Calculated properties

gaseous CoH(iPr-amd)⁺, quintet, cation of: (N,N'-diisopropylacetamidinato)hydridocobalt by ωB97X-D3(BJ) (remark: a ground state's spin is unsure) => distance between the central Co atom and a coordinating H atom 1.548 Å, distance between the central Co atom and a coordinating N atom 2.054 Å, H–Co–N valence angle 140 deg, bond angle ∠(N–Co–N) 64 deg